Calculated properties

At the SevenNet-0 (machine-learned potential) level, rhombohedral ordered ZnS₀.₄Se₀.₆ [R-3m, no. 166] shows a volume of 18.3 A^3/atom.